Calculations on PtSc3Si3(001) surface [No. 62] (top layer Si, then Sc) with r2SCAN yield a work function φ of 3.62 eV.

Calculations on C14 Laves phase Fe2Ta(10-11) surface (top layer a half-occupied layer of Fe, then 2 Fe) with r2SCAN yield a work function φ of 4.17 eV.